Computed values

We ran r2SCAN meta-GGA on Mn8Si (Fmm2) and found that its average Mn Bader charge is 0.10 e and its average Si Bader charge is -0.82 e. We ran r2SCAN meta-GGA on Ca₂AgAu₄Ge₃ (P4̄m2) and found that its average Ca Bader charge is 1.48 e, its average Ag Bader charge is -0.02 e, its average Au Bader charge is -0.81 e and its average Ge Bader charge is 0.10 e. We ran r²SCAN+U on NaVCl₃ (C2/c) and found that its average Na Bader charge is 0.89 e, its average V Bader charge is 1.45 e and its average Cl Bader charge is -0.78 e. When Pd₁₂GeBi₃ (P4/mmm) is calculated with r2SCAN meta-GGA, the average Pd Bader charge is -0.20 e, the average Ge Bader charge is 0.47 e and the average Bi Bader charge is 0.65 e. When LaCeZn₂As₂O₂ (P4mm) is calculated with r2SCAN meta-GGA, the average La Bader charge is 2.01 e, the average Ce Bader charge is 2.01 e, the average Zn Bader charge is 0.51 e, the average As Bader charge is -1.19 e and the average O Bader charge is -1.34 e. When alpha-Mg3Bi2 (P-3m1) is calculated with r²SCAN+rVV10, the average Mg Bader charge is 1.53 e and the average Bi Bader charge is -2.30 e. We ran r2SCAN meta-GGA on Sr₂MgAu₃As₄ (P4̄m2) and found that its average Sr Bader charge is 1.48 e, its average Mg Bader charge is 1.61 e, its average Au Bader charge is -0.63 e and its average As Bader charge is -0.67 e. When LaYNiIr (Amm2) is calculated with r2SCAN meta-GGA, the average La Bader charge is 1.27 e, the average Y Bader charge is 1.61 e, the average Ni Bader charge is -1.02 e and the average Ir Bader charge is -1.86 e. We ran r2SCAN meta-GGA on B-Nb₂O₅ and found that its average Nb Bader charge is 2.88 e and its average O Bader charge is -1.15 e. We ran r2SCAN meta-GGA on LaYSc₃ (C2/m) and found that its average La Bader charge is 0.13 e, its average Y Bader charge is 0.86 e and its average Sc Bader charge is -0.33 e. We ran r2SCAN meta-GGA on TiRh₄Zn₂Si (P4/mmm) and found that its average Ti Bader charge is 1.54 e, its average Rh Bader charge is -0.77 e, its average Zn Bader charge is 0.41 e and its average Si Bader charge is 0.72 e. We ran r2SCAN meta-GGA on KC₂N₃ (P2₁/c) and found that its average K Bader charge is 0.88 e, its average C Bader charge is 1.66 e and its average N Bader charge is -1.40 e. We ran r²SCAN+rVV10 on C13H13Cl3CuN4O2 (P-1) and found that its average Cu Bader charge is 1.05 e, its average C Bader charge is 0.33 e, its average O Bader charge is -1.23 e, its average N Bader charge is -1.34 e, its average H Bader charge is 0.34 e and its average Cl Bader charge is -0.68 e. We ran r²SCAN+U on AgMnCrCl₆ (P3̄1c) and found that its average Ag Bader charge is 0.69 e, its average Mn Bader charge is 1.46 e, its average Cr Bader charge is 1.66 e and its average Cl Bader charge is -0.63 e. We ran r2SCAN meta-GGA on AgB₂O₄ (I4̄2d) and found that its average Ag Bader charge is 1.08 e, its average B Bader charge is 2.44 e and its average O Bader charge is -1.49 e. We ran r2SCAN meta-GGA on NiRhAl₂ (P4/mmm) and found that its average Ni Bader charge is -1.72 e, its average Rh Bader charge is -2.21 e and its average Al Bader charge is 1.97 e.